Calculated properties

## Cd4Se3S (space group Pmn21)
HSE06 hybrid DFT results
calculated least direct gap: 1.72 eV
calculated band gap with spin-orbit coupling: 1.61 eV

## NaHgAsO₄ (space group Cmcm)
HSE06 hybrid DFT results
calculated least direct gap: 3.43 eV

## tungsten(VI) oxide (space group P4/nmm)
HSE06 hybrid DFT results
calculated least direct gap: 1.76 eV
density: 6.94 g/cm³
energy above competing phases: 8 meV/atom
experiment: WO3 (P21/c): smallest direct gap 3.5 eV (direct optical gap, photoelectrochemical), density 7.16 g/cm³

## Cd₃Te₂Se (space group Cc)
HSE06 hybrid DFT results
calculated least direct gap: 1.40 eV
density: 5.61 g/cm³
energy above competing phases: 9 meV/atom

## Magnéli phase V₆O₁₁
HSE06 hybrid DFT results
calculated least direct gap: 1.25 eV
density: 4.69 g/cm³
energy above competing phases: 21 meV/atom

## C2ONSF (space group Pca21)
r2SCAN+D4 results
calculated least direct gap: 3.95 eV

## cubic aluminium fluoride
HSE06 hybrid DFT results
calculated least direct gap: 10.95 eV
experiment: AlF3 (R-3c): band gap 11.0 eV (approximate value)

## NaSr₄B₃N₆ (space group Im3̄m)
HSE06 hybrid DFT results
calculated least direct gap: 4.00 eV

## HIO3 (space group P212121)
r2SCAN meta-GGA results
calculated least direct gap: 3.77 eV

## CoPt3O6 (space group Cmmm)
HSE06 hybrid DFT results
calculated least direct gap: 1.38 eV
density: 11.15 g/cm³
energy above competing phases: -38 meV/atom

## lead hexafluorosilicate (space group R3̄)
HSE06 hybrid DFT results
calculated least direct gap: 7.40 eV

## Ga₄TeSe₃ (space group P6₃mc)
HSE06 hybrid DFT results
calculated least direct gap: 1.44 eV
calculated band gap with spin-orbit coupling: 1.17 eV